First-principles data

Task: estimate the PET-OMat-S (machine-learned potential) result for NiFe2 [Fm-3m].
Answer: volume 13.5 Å³ per atom